Calculated properties

Compound	Case	Functional	Remark	Result
free-standing (001) slab of antipolar orthorhombic (Pbca) Hf0.5Zr0.5O2 with 6 cation layers	hkl in the 10.0 × 5.2 × 5.1 Å setting, alternating-plane Hf/Zr ordering, unpassivated, 2 Y-substituted Hf sites and 1 O vacancy per 53 Å² cell, dopants in the second cation layer	one-shot HSE06 on r2SCAN+rVV10 orbitals and geometries	the same calculation in r2SCAN+rVV10 missed its lab check; includes a lasting rearrangement of the host; includes a rearrangement of a face with the dopants in the middle	segregation energy from the film's middle (negative if favorable) -0.507 eV per Y
vacancy-compensated, anion-doped Pca2₁ Hf0.5Zr0.5O2 with N on 3.12% of anion sites and 1.56% of O sites empty	film constrained in plane to the (001) net of the polar phase, biaxially strained by 0%, own lowest-energy orientation, alloy modeled by one Hf16Zr16O61N2 SQS	LDA	not checked against measurements	shortest edge of the pseudocubic cell 4.999 Å; middle edge of the pseudocubic cell 5.032 Å; longest edge of the pseudocubic cell 5.194 Å
an O vacancy near the interface of Al2SiO5 on GaN(0001)	2.4 Å into the amorphous Al2SiO5 from interface 1, the Ga face, (0001), of GaN against Al2SiO5, total charge 0, reaction: Si-Si + H2 → Si-H + H-Si	HISS + transition-state theory with a kT/h prefactor	one path at one site in one model; not checked against measurements	log10 of the zero-point-corrected reverse rate per second (at 125 °C) -23.6; log10 of the zero-point-corrected reverse rate per second (at 400 °C) -8.4
hydroxylated monoclinic ZrO2(001), with 7.5 bridging OH per nm²	C atom (in C6H17HfN2O; bonded to 3 H and C; one of 2 alike) of the adsorbed product of the step O-Hf(NEtMe)3* + H2O → O-Hf(NEtMe)2(OH)* + HNEtMe (earlier: Hf(NEtMe)4 binds at O-H and loses NEtMe as HNEtMe), coverage 0.93 per nm²	r2SCAN ΔSCF on r2SCAN+rVV10 geometries	its lab check passed, but had no case like this; the product may have lower forms	core-level C 1s binding energy (from the vacuum level of the adsorbate-free surface, calibrated to one measured line) 289.46 eV
OH-terminated α-Al2O3(0001) with 15.3 bridging OH nm⁻²	gain peak (mostly the symmetric C-H stretch of CH3 bonded to C) in the infrared difference spectrum (after less before, reacting groups only, field normal to the surface, 20 cm-1 line width) of the step O-H* + Si(nPr)Cl3 → O-Si(nPr)Cl2* + HCl, cell area 1.4 nm²	r2SCAN+rVV10	such values missed their lab check in r2SCAN+rVV10; the product may have lower forms	harmonic wavenumber 2985 cm-1
diffusion of the Al self-interstitial along the coincidence interface of NiAl(110) with N-terminated wurtzite AlN(000-1)	matched at 8:11 surface cells, rotated by 12.4°, AlN strained by 3.7% and -2.7%	RPBE	the same calculation in r2SCAN missed its lab check; an idealized interface; the defect's lowest form includes an antisite, and might come apart; may depend on the cell's width	migration barrier (along [1-10]) 1.65 eV
Ag dissolved interstitially in amorphous silicon nitride SiN:H with 20% H	defect charge 0, ensemble average over cells	r2SCAN	the glass is a bond-switching model; charge or spin leaves the guest in some cells	Bader charge of Ag (at the transition state of migration) 0.53 e; net spin moment (at the transition state of migration) 1 μB; distance from Ag to its nearest atom (at the transition state of migration) 2.02 Å; strain energy of the glass (at the transition state of migration) 2.83 eV
N vacancy near the interface of SiO2 deposited on the polar faces of Al0.25Ga0.75N	5.8 Å into the Al0.25Ga0.75N from interface 2 (N-face (000-1) Al0.25Ga0.75N against SiO2), site bonded to 2 Al + 2 Ga	HSE06	one site in one model; includes a wider rearrangement of the stack; not converged with the cell's size; an unsure charge correction; this method missed its lab check	effective correlation energy U (charge +2) -0.19 eV